DFT results

- Sc2In2AlN5 in R3m, at 2 GPa: r²SCAN (remark: without LO-TO splitting) top zone-centre optical mode 686 cm-1
- Cu2ZnCl4 in I-42m, #121: PET-OMat-S (machine-learned potential) (remark: without LO-TO splitting) top zone-centre optical mode 267 cm-1